At the SG4 level, A15 Mo3Al (space group Pm-3n) (-1% uniaxial strain along [111]) shows a DOS near E<sub>F</sub> (about ±0.2 eV) of 0.437 states/eV per atom, an energy difference ΔE with respect to the unstrained lattice of 1.460 meV atom⁻¹ and a uniaxial stress (tension positive) of -2.967 GPa.